With r2SCAN+rVV10, we obtain for monoclinic ZrScGe2 in P2/c a density of 6.23 g/cm³, an energy above competing phases of 5 meV/atom, a cohesive energy of 5.49 eV/atom and a states at Fermi level of 0.30 per eV per atom.
With r2SCAN, we obtain for the (0001) face of rhombohedral CuCo3 in R-3m (slab: large) an adsorption energy of H by r2SCAN of -0.40 eV, an adsorption energy of S by r2SCAN of -1.37 eV and an adsorption energy of H less that of S by r2SCAN of 0.97 eV.
Calculations on a neutral Ba vacancy in Ba2PdH4 in P1 with r2SCAN+rVV10 yield a change of the net moment by a vacancy of 0.00 μB.
With r2SCAN+rVV10, we obtain for SnSbTe3 in P21/m a volume of 32.4 Å³ per atom.
With r2SCAN, we obtain for trigonal Sc24CsAs20Te8 in P3m1 a magnetic moment of 0.00 μB per atom.
With r2SCAN, we obtain for cubic W2Cs6O9 in Fm-3m a volume of 26.9 Å³ per atom.
Calculations on NiAl2GeO6 in P-3m1 with r2SCAN+U yield a magnetic moment of 0.00 μB per atom.
With r2SCAN, we obtain for tetragonal Hf6Ba8O19 in P4/nmm a density of 7.63 g/cm³, an energy above competing phases of 10 meV/atom, a cohesive energy of 6.77 eV/atom and a states at Fermi level of 0.02 per eV per atom.